Calculated properties

crystal	space group	method	volume [Å³ per atom]
orthorhombic rhodium silicide Rh2Si	#62	r2SCAN	13.1
monoclinic GeBO2	#5	r2SCAN	14.7
hexagonal zinc tantalum nitride ZnTaN2	#186	r2SCAN	11.2
orthorhombic barium manganese tantalum oxide BaMnTaO5	#62	r2SCAN+U	13.9